First-principles data

Q: What does r²SCAN+rVV10 give for TiAl(101) deposited on baddeleyite-structured ZrO<sub>2</sub>(−111)?
A: The vertical distance across the interface is 1.23 angstrom.

Q: What does r²SCAN+rVV10 give for Be(0001) deposited on LiF(110)?
A: The vertical distance across the interface is 2.18 angstrom.

Q: What does r²SCAN+rVV10 give for Be(0001) on La2O3(0001) (A-type sesquioxide structure)?
A: The vertical distance across the interface is 2.22 angstrom.

Q: What does r²SCAN+rVV10 give for Ni(111) deposited on WO<sub>3</sub>(−101)?
A: The vertical distance across the interface is 1.33 angstrom.

Task: estimate the r²SCAN+rVV10 result for V(110) deposited on Al-terminated LiAlO<sub>2</sub>(101).
Answer: vertical distance across the interface 1.55 angstrom

Task: estimate the r²SCAN+rVV10 result for Nb(110) on Al2O3(11−20) (corundum structure).
Answer: vertical distance across the interface 1.65 angstrom

Q: What does r²SCAN+rVV10 give for Sn(100) deposited on SrSnO<sub>3</sub>(001)?
A: The vertical distance across the interface is 1.92 angstrom.

Q: What does r²SCAN+rVV10 give for Pd(001) deposited on ZrSiO<sub>4</sub>(100)?
A: The vertical distance across the interface is 1.85 angstrom.

Task: estimate the r²SCAN+rVV10 result for Mo(110) on HfO2(001) (baddeleyite structure).
Answer: vertical distance across the interface 1.51 angstrom

Q: What does r²SCAN+rVV10 give for Rh(001) deposited on baddeleyite-structured ZrO<sub>2</sub>(001)?
A: The vertical distance across the interface is 1.55 angstrom.

Q: What does r²SCAN+rVV10 give for Os(0001) deposited on Y<sub>2</sub>SiO<sub>5</sub>(−111)?
A: The vertical distance across the interface is 2.13 angstrom.

Q: What does r²SCAN+rVV10 give for W(110) deposited on HfSiO<sub>4</sub>(100)?
A: The vertical distance across the interface is 1.94 angstrom.

Q: What does r²SCAN+rVV10 give for Mo(110) deposited on polar orthorhombic hafnia-structured ZrO<sub>2</sub>(210)?
A: The vertical distance across the interface is 1.89 angstrom.

Task: estimate the r²SCAN+rVV10 result for W(110) on MgWO4(010) (wolframite structure).
Answer: vertical distance across the interface 1.65 angstrom

Task: estimate the r²SCAN+rVV10 result for NiAl(110) deposited on TiO2-terminated BaTiO<sub>3</sub>(001).
Answer: vertical distance across the interface 2.02 angstrom

Task: estimate the r²SCAN+rVV10 result for Ir(111) deposited on CaSnO<sub>3</sub>(001).
Answer: vertical distance across the interface 1.90 angstrom

Task: estimate the r²SCAN+rVV10 result for Nb(110) deposited on MgO(110).
Answer: vertical distance across the interface 2.19 angstrom

Q: What does r²SCAN+rVV10 give for Ir(111) on Zr-ended CaZrO3(010) (orthorhombic perovskite structure)?
A: The vertical distance across the interface is 2.11 angstrom.

Task: estimate the r²SCAN+rVV10 result for TiAl(101) deposited on CaTiO<sub>3</sub>(100).
Answer: vertical distance across the interface 1.28 angstrom

Q: What does r²SCAN+rVV10 give for Re(0001) deposited on WO<sub>3</sub>(−101)?
A: The vertical distance across the interface is 1.35 angstrom.

Q: What does r²SCAN+rVV10 give for Ti(0001) on MgF2(110) (rutile structure)?
A: The vertical distance across the interface is 1.85 angstrom.

Q: What does r²SCAN+rVV10 give for TiAl(101) deposited on Al-terminated LiAlO<sub>2</sub>(101)?
A: The vertical distance across the interface is 1.90 angstrom.

Task: estimate the r²SCAN+rVV10 result for Cu(001) deposited on WO<sub>3</sub>(−101).
Answer: vertical distance across the interface 1.48 angstrom

Q: What does r²SCAN+rVV10 give for Rh(001) deposited on Ca-terminated CaSnO<sub>3</sub>(010)?
A: The vertical distance across the interface is 2.23 angstrom.

Task: estimate the r²SCAN+rVV10 result for Ir(001) on HfO2(001) (baddeleyite structure).
Answer: vertical distance across the interface 1.49 angstrom

Task: estimate the r²SCAN+rVV10 result for Nb(110) deposited on TiC(110).
Answer: vertical distance across the interface 1.23 angstrom

Task: estimate the r²SCAN+rVV10 result for V(110) deposited on Hf-terminated SrHfO<sub>3</sub>(101).
Answer: vertical distance across the interface 1.54 angstrom

Q: What does r²SCAN+rVV10 give for Ni(111) deposited on rutile-structured GeO<sub>2</sub>(110)?
A: The vertical distance across the interface is 1.74 angstrom.

Q: What does r²SCAN+rVV10 give for W(110) deposited on ZrO2-terminated BaZrO<sub>3</sub>(001)?
A: The vertical distance across the interface is 1.76 angstrom.

Task: estimate the r²SCAN+rVV10 result for Ni(001) on TiO2-ended SrTiO3(001) (cubic perovskite structure).
Answer: vertical distance across the interface 1.87 angstrom

Task: estimate the r²SCAN+rVV10 result for Al(111) on AlF3(01−12) (rhombohedral trifluoride structure).
Answer: vertical distance across the interface 1.78 angstrom

Task: estimate the r²SCAN+rVV10 result for Mo(110) deposited on NaTaO<sub>3</sub>(120).
Answer: vertical distance across the interface 1.29 angstrom